Simulation summary

Formula	Symmetry	System	Functional	Remark	Result
reactant complex (RC) for Al(CH₃)₂Cl + (CH₃)₂NNH₂ → Al(CH₃N(CH₃)NH)(CH₃)₂ + HCl (protolysis, gas phase)	-	singlet state	ωB97X-D3(BJ)	-	H-Cl distance (bond that the reaction forms) 2.50 Å; H-Cl Mayer bond order (bond that the reaction forms) 0.06
intermetallic IrAl	Pm-3m	free-standing [100] nanowire (d = 0.96 nm), periodic Al₈Ir₈ cell of 16 atoms, current parallel to the wire, at 300 K	PBEsol + non-self-consistent spin-orbit coupling on rescaled r2SCAN geometries	not checked against measurements	ballistic conductance 7.02 G₀; ballistic conductance per cross-sectional area 0.760 ×10¹⁵ S/m²; ratio to the bulk's ballistic conductance per area 2.33; ratio to the bulk's conductivity (at the same constant relaxation time) 1.76
pair of neutral Kr and Zr atoms in vacuum	-	zero of energy at infinitely separated atoms, lowest electronic state obtained	scalar-relativistic CCSD(T)	not checked against measurements	interaction energy (0.4 Å apart) 4238.0 eV; interaction energy (0.45 Å apart) 3089.3 eV; interaction energy (0.5 Å apart) 2251.6 eV; interaction energy (0.6 Å apart) 1207.6 eV; interaction energy (0.7 Å apart) 709.6 eV; interaction energy (0.8 Å apart) 448.2 eV
amorphous In-Ga-Zn oxide (In:Ga:Zn = 5:1:3)	-	Zn atom (bonded to 4 O; 3.92 Å from the defect) at interstitial H (charge -1; as a hydroxyl; nearest metals Zn at 2.4 Å, In at 2.5 Å, In at 2.6 Å, In at 2.9 Å and In at 3.1 Å)	r²SCAN	such values missed their lab check; a learned potential made the glass; it may ionize in a larger cell; metals trap two of the electrons, and in HSE06 such forms are almost never as stable as charge +1; includes a lasting rearrangement of the glass	quadrupole coupling C_Q of ⁶⁷Zn 24.2 MHz; field-gradient asymmetry η 0.41